DFT results

HSE gives rhombohedral BeCd3S2Se2 in R3m a calculated band gap of 1.86 eV.